Calculations on Cd3ZnTe3S in Pmm2 with r2SCAN meta-GGA yield a ΔEf of -0.60 eV per atom.
With HSE06 hybrid DFT, we obtain for LiBaP in P63/mmc a ΔEf of -1.05 eV per atom.
With HSE06 hybrid DFT, we obtain for intermetallic Ta3NbMn2 in Fmm2 (remark: doubtful: it relaxed to a cell whose proportions differ from the given one's by over 8%) a ΔEf of 0.58 eV per atom.
Calculations on RuCuGa2 in P4/mmm with GAM yield a ΔEf of -0.47 eV per atom.
Calculations on platinum aluminum silicide (PtAl4Si) in R-3m with PET-OMat-S (machine-learned potential) yield a ΔEf of -0.46 eV per atom.
Calculations on intermetallic PdAg3 in I4/mmm with DFT-LDA yield a ΔEf of -0.05 eV per atom.
With GGA-PBEsol, we obtain for sodium lead antimonide (NaPbSb) in F-43m a ΔEf of -0.15 eV per atom.
With AM05, we obtain for sodium mercury indium telluride (Na3Hg2In3Te8) in P-4 (remark: doubtful: it includes the strain energy of another functional's geometry) a ΔEf of -0.47 eV per atom.
With DFT-LDA, we obtain for SrInClBr2 in P2_1/m (remark: doubtful: it includes the strain energy of another functional's geometry) a ΔEf of -1.82 eV per atom.
With MS-B86bl, we obtain for Ta2B (ditantalum boride) in R3m (remark: doubtful: it includes the strain energy of another functional's geometry) a ΔEf of -0.27 eV per atom.
With rVV10, we obtain for ScSb3Se4Te2 in Cm a ΔEf of -0.52 eV per atom.
Calculations on magnesium calcium oxide (Mg3CaO4) in Pmmm with r2SCAN-L yield a ΔEf of -2.87 eV per atom.
With GGA-PBEsol, we obtain for Li2TlBiI4Br2 in P1 a ΔEf of -1.05 eV per atom.
Calculations on InAl4PSb4 in I-4 with GGA-PBEsol yield a ΔEf of -0.18 eV per atom.
Calculations on BaSr2PbSb2O in I4mm with SevenNet-0 (machine-learned potential) yield a ΔEf of -1.33 eV per atom.
With SevenNet-l3i5 (machine-learned potential), we obtain for intermetallic Cu3Ni2 in C2/m a ΔEf of 0.05 eV per atom.